* CuSnBi (P63mc): hybrid DFT (HSE06) (remark: doubtful: the cell's symmetry or starting geometry may have kept it from a lower structure; without LO-TO splitting) highest-frequency Γ mode without LO–TO splitting 164 cm⁻¹
* Mg2BeS3 (Cc), +3% shear strain between [010] and [001]: DFT-PBEsol (remark: without LO-TO splitting) highest-frequency Γ mode without LO–TO splitting 525 cm⁻¹
* Mo₃Ir (#223), uniaxial strain ∥ [111]: +2%, transverse dimensions constant: hybrid DFT (HSE06) (remark: without LO-TO splitting) highest-frequency Γ mode without LO–TO splitting 204 cm⁻¹
* AlGa₃Se₄ (#5): SevenNet-0 (machine-learned potential) (remark: without LO-TO splitting) highest-frequency Γ mode without LO–TO splitting 356 cm⁻¹
* MgZrN₂ (#166), 5 GPa: DFT-PBEsol (remark: without LO-TO splitting) highest-frequency Γ mode without LO–TO splitting 643 cm⁻¹
* KRb3Ag4Se4 (I4mm), +3.6% shear strain between [001] and [110]: hybrid DFT (HSE06) (remark: without LO-TO splitting) highest-frequency Γ mode without LO–TO splitting 138 cm⁻¹
* HfRh₂Ni (#123): DFT-PBEsol (remark: without LO-TO splitting) highest-frequency Γ mode without LO–TO splitting 228 cm⁻¹
* ZrMo2O8 (Pmn21), +1.6% biaxial strain in the (001) plane: DFT-PBEsol (remark: without LO-TO splitting) highest-frequency Γ mode without LO–TO splitting 998 cm⁻¹
* MgPo (#216): PET-MAD-S 1.6+D3(BJ) (machine-learned potential) (remark: without LO-TO splitting) highest-frequency Γ mode without LO–TO splitting 233 cm⁻¹
* NaSrP (P4/nmm): PET-OMat-S (machine-learned potential) (remark: without LO-TO splitting) highest-frequency Γ mode without LO–TO splitting 260 cm⁻¹
* Sr₃BiBr₃ (#221): hybrid DFT (HSE06) (remark: without LO-TO splitting) highest-frequency Γ mode without LO–TO splitting 149 cm⁻¹
* Nb2Pd (I4/mcm), -0.8% biaxial strain in the (001) plane: MACE-MPA-0 (machine-learned potential) (remark: without LO-TO splitting) highest-frequency Γ mode without LO–TO splitting 254 cm⁻¹
* Mg₄PdTl (#97): DFT (r2SCAN) (remark: without LO-TO splitting) highest-frequency Γ mode without LO–TO splitting 258 cm⁻¹
* Be₂Hg₂STe₃ (#25), biaxially strained by -2% in the (001) plane: hybrid DFT (HSE06) (remark: without LO-TO splitting) highest-frequency Γ mode without LO–TO splitting 512 cm⁻¹
* MgScPtAg (F-43m): PET-OMAD-S (machine-learned potential) (remark: without LO-TO splitting) highest-frequency Γ mode without LO–TO splitting 271 cm⁻¹
* Ga₄NAs₂P (#121): DFT (r2SCAN) (remark: without LO-TO splitting) highest-frequency Γ mode without LO–TO splitting 522 cm⁻¹
* Zn₃HgW₂O₈ (#1), under uniaxial strain of -2.4% in the [001] direction: DFT-PBEsol (remark: without LO-TO splitting) highest-frequency Γ mode without LO–TO splitting 903 cm⁻¹
* MgHf₂Sn (#123): DFT-PBEsol (remark: without LO-TO splitting) highest-frequency Γ mode without LO–TO splitting 268 cm⁻¹
* In6N3S2O (C2/m): SevenNet-l3i5 (machine-learned potential) (remark: without LO-TO splitting) highest-frequency Γ mode without LO–TO splitting 364 cm⁻¹
* ZrTiPbN₂ (#63): DFT (r2SCAN) (remark: without LO-TO splitting) highest-frequency Γ mode without LO–TO splitting 822 cm⁻¹
* Sn₂PtS₄Se₂ (#12): PET-MAD-S 1.6+D3(BJ) (machine-learned potential) (remark: without LO-TO splitting) highest-frequency Γ mode without LO–TO splitting 315 cm⁻¹
* LaAlO3 (Imma), on the lattice of YAlO3: r2SCAN+D3(BJ)-ATM (remark: without LO-TO splitting) highest-frequency Γ mode without LO–TO splitting 867 cm⁻¹
* In₂BNP₂ (#8), uniaxial strain ∥ [001]: -2.25%, transverse dimensions constant: MACE-MPA-0 (machine-learned potential) (remark: without LO-TO splitting) highest-frequency Γ mode without LO–TO splitting 662 cm⁻¹
* LiCd₂GaTe₄ (#121), 3 GPa: DFT (r2SCAN) (remark: without LO-TO splitting) highest-frequency Γ mode without LO–TO splitting 358 cm⁻¹
* PdPtBr6 (R-3), on the lattice of NiPtBr6: DFT (r2SCAN) (remark: doubtful: a missing or small moment may come from starting with too little spin, or none; without LO-TO splitting) highest-frequency Γ mode without LO–TO splitting 210 cm⁻¹
* SrCu (#63): BEEF-vdW (remark: without LO-TO splitting) highest-frequency Γ mode without LO–TO splitting 122 cm⁻¹
* Cd3HgS4 (R3m): Stillinger-Weber (force field) (remark: without LO-TO splitting) highest-frequency Γ mode without LO–TO splitting 379 cm⁻¹
* B2 IrAl (#221): DFT (r2SCAN) (remark: without LO-TO splitting) highest-frequency Γ mode without LO–TO splitting 294 cm⁻¹
* Y2ScPt6Pd3 (C2/m), -0.75% biaxial strain in the (010) plane: PET-MAD-S 1.6 (machine-learned potential) (remark: without LO-TO splitting) highest-frequency Γ mode without LO–TO splitting 222 cm⁻¹
* AlPSSe₃ (#1): r2SCAN+D3(BJ) (remark: without LO-TO splitting) highest-frequency Γ mode without LO–TO splitting 512 cm⁻¹
* MgO2 (Cmcm): DFT (r2SCAN) (remark: without LO-TO splitting) highest-frequency Γ mode without LO–TO splitting 902 cm⁻¹
* Y3PdAg2 (P-3m1), on the lattice of Y3PdZn2: HSE12s (remark: without LO-TO splitting) highest-frequency Γ mode without LO–TO splitting 161 cm⁻¹